DSH gives Cd2Br3Cl3 in #5 (P = 1 GPa) a computed band gap of 4.95 eV.
r2SCAN gives Ag3C3N3TeS2 in #8 a computed band gap of 2.47 eV.
HSE06 gives BiSbO3 in #33 a computed band gap of 3.42 eV.
GAM gives ScCuAu3Sn in #160 a computed band gap of 0.00 eV.